Computed values

| formula | space group | case | theory | result |
|---|---|---|---|---|
| Fe4MnW | No. 216 | neutral W vacancy defect (Vac_{W}), 24 atoms per supercell | r²SCAN | electronic density of states near the Fermi level (within about 0.4 eV) 0.657 states/eV per atom; near-E_F spin polarization -16.84 %; maximum local spin moment 3.650 μ_B |
| MoHfSb | No. 139 | neutral Mo-on-Hf antisite defect (Mo_{Hf}), 30 atoms per supercell | r2SCAN-L | electronic density of states near the Fermi level (within about 0.4 eV) 0.444 states/eV per atom |
| elpasolite NiNaRb2F6 | - | Co substitutional on Ni (Co_{Ni}), 1 of 4 replaced | vdW-DF | electronic density of states near the Fermi level (within about 0.4 eV) 0.330 states/eV per atom; near-E_F spin polarization 29.75 %; total spin magnetic moment of the cell 7.331 μ_B; maximum local spin moment 3.084 μ_B |
| GeSiCSn | Pmc21 | Ga substituting for Si, 1 in 8 | TM | electronic density of states near the Fermi level (within about 0.4 eV) 0.090 states/eV per atom |